First-principles data

## C15 Al2Sc in Fd-3m, r2SCAN structure
r²SCAN results
ρλ at constant λ: 13.8 ×10⁻¹⁶ Ω m²

## Au_2/(2×2)-O/Ru(0001) (θ_O = 0.25 ML, O at hcp sites), adsorbed without reacting with the surface
r²SCAN+rVV10 results
remark: this method missed its lab check; the slab's magnetism may be an artefact
energy of the heaped or upright form less the flat-lying form: 1.27 eV

## amorphous In-Ga oxide (In:Ga = 1:5), O atom (bonded to 3 Ga; 2.93 Å from the defect) at an O vacancy (charge 0; the missing O was bonded to 1 In and 2 Ga; nearest metals In at 1.5 Å, Ga at 1.8 Å, Ga at 2.5 Å, Ga at 3.4 Å and Ga at 3.7 Å)
HSE06 on r²SCAN geometries results
remark: such values missed their lab check; a learned potential made the glass
C_Q(¹⁷O): 5.24 MHz

## one Co interstitial in organosilicate glass (SiCOH) with one CH3 per Si, +1 charge state, Fermi level at the middle of the gap, averaged over supercells using the most stable site in each
DD-PBE0 on r²SCAN geometries results
remark: not checked against measurements; the glass is a bond-switching model
dissolution energy with respect to a free Co atom: -1.27 eV

## zinc-blende SiGe in F-43m, #216, silicon–germanium divacancy, an ordered alloy, charge -2, spin 1, about Cs symmetry, nucleus: Si with 3 Ge at 2.41 to 2.51 Å, 4.33 Å from the atom with the most spin, mean of 2 alike
HSE results
spin density integrated over the atom's Voronoi cell: 0.027 electrons
net s-electron spin within the atom's projector augmented-wave sphere: 0.004 electrons
integrated p spin density inside the atomic PAW sphere: 0.008 electrons

## Σ3(552)/(112)[1-10] asymmetric tilt boundary of body-centered cubic tungsten
RPBE results
remark: not checked against measurements
W_sep (work of separation): 4.52 J m-2

## aqueous cleavage of the Ge-Ge bond of Ge(GeH3)(OH)2-GeH3 (a cluster model of germanium) by two HF, 3 additional explicit water molecules, 1 M preassociated etchant, associative pathway
LC-ωPBE-D3(BJ)/SMD//B3LYP-D4 results
remark: this method missed its lab check; the change with temperature is unreliable; a lower path may exist; ωB97M-V's barriers for Ge and SiGe are far above those from measured etch rates
per-bond log10 TST rate (rate in s⁻¹) for 1 M preassociated etchant at T = 80 °C: -13.0

## clean Si(001)-2×1, reaction PH3(g) → PH2* + H* (dissociative adsorption; PH2 goes to the Si atom and H to the P atom) at the two atoms of one dimer (bare Si and bare P), 2.36 nm² cell
r²SCAN+rVV10 results
product-state bond length of the newly formed P–Si bond: 2.26 Å
product-state bond length of the newly formed H–P bond: 1.42 Å

## 4H-silicon carbide, interstitial O atom paired with a B dopant on a Si site, 4H polytype, charge 0, spin 1/2, on the hexagonal site of Si, about C1 symmetry, nucleus: O with 1 B at 1.38 Å and 1 C at 1.44 Å, part of the defect, 2.29 Å from the atom with the most spin
HSE results
integrated p spin density inside the atomic PAW sphere: 0.046 electrons

## gaseous Mo(PhEt)2, name: bis(ethylbenzene)molybdenum
r²SCAN-D4//ωB97X-D3(BJ) results
remark: not checked against measurements
vertical ionization potential: 5.12 eV
first adiabatic ionization energy: 5.15 eV

## Al8 Cu4 Y1 in I4/mmm, #139, relaxed using the r2SCAN functional
r²SCAN + Boltzmann transport with a constant mean free path results
remark: this method missed its lab check; the bands' parts of the mean Hall coefficient nearly cancel, so unequal scattering could change even its sign
apparent carrier concentration from the magnitude of the mean Hall coefficient at 295 K: 26.7 ×10²² cm⁻³
Hall-effect mobility at 295 K per nm of carrier mean free path: 0.134 cm²/Vs

## dissociation of adsorbed CH2OH into adsorbed CHOH and H on the Al/Rh-terminated RhAl(110) surface
r²SCAN+rVV10//rev-vdW-DF2 results
remark: the same calculation in rev-vdW-DF2 missed its lab check
activation barrier relative to the adsorbed reactant: 0.63 eV

## hydroxylated monoclinic ZrO2 (-111) facet with 4.5 μ-OH groups per nm², Cl atom (bonded to Hf, and to Zr of the surface; one of 2 alike) of intact adsorbed HfCl4, areal coverage of 0.75 per square nanometer
r²SCAN ΔSCF on r²SCAN+rVV10 geometries results
remark: not checked against measurements; a bond of the surface opens
Cl 2p3/2 CLS vs. Hf-bonded Cl in gas-phase HfCl4: -2.59 eV
Cl 2p3/2 initial-state shift vs. Hf-bound Cl in HfCl4(g): -1.29 eV
Cl 2p3/2 core-level shift minus its initial-state part, relative to Cl bonded to Hf in gas-phase HfCl4: -1.30 eV

## amorphous indium zinc oxide (1:2 In:Zn) with one O replaced by N, at an O site originally bonded to Zn at 1.93 Å, Zn at 2.07 Å, Zn at 2.07 Å, Zn at 2.15 Å, Zn at 2.16 Å, Fermi level at the conduction band minimum, against ½N2 and ½O2
HISS results
remark: a learned potential made the glass; not checked against measurements, and a related check on crystals missed; a single hole may be bound too weakly; one site in one model
defect formation energy, q = 0: 4.71 eV

## Si(100)-(2×1), with one Br on each dimer atom, etch step (*Si)2SiBr2 + HBr(g) → (*Si)SiBr3 + *SiH (HBr breaking the Si-Si back bond; once the site has reacted with 1 HBr), 1.18 nm² cell
rev-vdW-DF2//r²SCAN+rVV10 results
remark: not checked against measurements; includes the strain of a crowded layer
ΔE_ads before reaction (negative if bound): -0.22 eV
energy of the product relative to the separated reactants: -0.13 eV

## amorphous multicomponent oxide with In, Ga and Zn cations in a mole ratio of 2:1:1, In atom (neighbours O at 2.13, 2.14, 2.15, 2.18, 2.25 and 2.33 Å; nearest metal In at 3.22 Å; 5.32 Å from the defect) at an O vacancy (charge +1; the missing O was bonded to 1 Ga and 2 Zn; nearest metals Ga at 1.8 Å, Zn at 2.0 Å, Zn at 2.8 Å, Zn at 3.0 Å and Zn at 3.3 Å)
LAK on r²SCAN geometries results
remark: a learned potential made the glass; this form is never the stable one in HSE06
s-channel spin population in the atom's projector augmented-wave sphere: 0.003 electrons
p component of the local spin magnetization in the PAW sphere: 0.003 electrons
on-site d spin population (PAW sphere): 0.002 electrons